{"compound": "cubic double perovskite strontium aluminum niobate", "system": "substitutional Ti on the Nb site (Ti_{Nb})", "method": "r2SCAN with HSE06 band edges", "number of unpaired electrons in the +1 charge state": 0.00, "number of unpaired electrons in the 0 charge state": 1, "number of unpaired electrons in the -1 charge state": 0.00}
{"compound": "monoclinic GaAl2N3", "space_group": "Cc", "system": "N-on-Ga antisite defect (N_{Ga})", "method": "DFT-HSE06", "(+2/+1) defect level above the top of the valence band [eV]": 1.23, "(+2/+1) defect level below the bottom of the conduction band [eV]": 3.33, "(+1/0) defect level above the top of the valence band [eV]": 2.06, "(+1/0) defect level below the bottom of the conduction band [eV]": 2.50, "(0/-1) defect level above the top of the valence band [eV]": 2.64, "(0/-1) defect level below the bottom of the conduction band [eV]": 1.93}
{"compound": "tetragonal LiCuO", "space_group": "I4/mmm", "system": "substitutional N on the O site (N_{O}), at the chemical potential limit most favorable to the defect", "method": "r2SCAN with HSE06 band edges", "ΔHf (EF = E_VBM + Eg/2) [eV]": 3.10}
{"compound": "trigonal Ag2InGaO4", "space_group": "P-3m1", "system": "Ag-on-In antisite defect (Ag_{In})", "method": "r2SCAN with HSE06 band edges", "luminescence band width at 300 K for capture of an electron by the defect with charge +1 [eV]": 0.35}
{"compound": "altaite (lead monotelluride)", "system": "Te monovacancy (V_{Te}), at the chemical potential limit most favorable to the defect", "method": "r2SCAN+rVV10 with HSE06 band edges", "remark": "further charges may be stable", "defect formation energy ΔHD,q (q = +2, EF = EV) [eV]": -0.05, "defect formation energy ΔHD,q (q = +1, EF = EV) [eV]": 0.78, "defect formation energy ΔHD,q (q = 0, EF = EV) [eV]": 1.50}
{"compound": "(001) tetragonal Sc4SbTe3 surface", "space_group": "I4/mmm", "system": "outermost layer Sc, subsurface 2 Te", "method": "r2SCAN+rVV10", "work function Φ [eV]": 3.35}
{"compound": "orthorhombic CsSmSiS4", "space_group": "P212121", "system": "substitutional P on the Si site (P_{Si}), at the chemical potential limit most favorable to the defect", "method": "r2SCAN+rVV10 with HSE06 band edges", "defect formation energy ΔHD,q (q = +1, EF = EV) [eV]": -1.66, "defect formation energy ΔHD,q (q = 0, EF = EV) [eV]": 1.29, "defect formation energy ΔHD,q (q = -1, EF = EV) [eV]": 3.83}
{"compound": "orthorhombic Y7C3OI6", "space_group": "Pmma", "method": "r2SCAN+rVV10", "bulk layer spacing d [Å]": 10.83, "closest atomic contact between neighboring layers [Å]": 3.82}